Q: What does r²SCAN give for HfFeRhIn in P4/nmm?
A: The DOS within ~0.4 eV of E_F is 0.238 states/eV per atom and the energy per atom referenced to the F-43m atomic arrangement is -22.09 meV/atom.

Q: What does PET-OMat-S (machine-learned potential) give for Li4Ba2SrCaP4 in C2/m, #12 (-1.5% [100] uniaxial strain)?
A: The average volume per atom is 23.0 A^3/atom.

Q: What does MACE-MPA-0 (machine-learned potential) give for Mg2NiCd in Fm-3m, #225?
A: The enthalpy of formation is -0.07 eV per atom.

Task: estimate the GGA-PBEsol result for okayamalite (Ca2B2SiO7) (+2% [100] uniaxial strain).
Answer: effective mass of electrons 0.55 m₀